Within r²SCAN, the CrN$_5$Ti$_2$Zr$_2$(010) surface (Immm) (film thickness 8.7 Å) is found to have a net moment of 0.29 μB per atom.